| Formula | Case | Theory | Remark | Result |
|---|---|---|---|---|
| Al(acac)(CH3)2 adsorbed on Ru(10-15) | acac: acetylacetonate | rev-vdW-DF2 | some starts fell apart, so it may be short-lived | internal Al-O bond length of the adsorbate 1.96 Å |
| Al₃Sc(111) slab with Al/Sc termination carrying adsorbed Al(acac)(CH₃) | acac: acetylacetonate | rev-vdW-DF2 | some starts fell apart, so it may be short-lived | internal Al-O bond length of the adsorbate 1.89 Å; d_max(C-O) within the adsorbate 1.59 Å |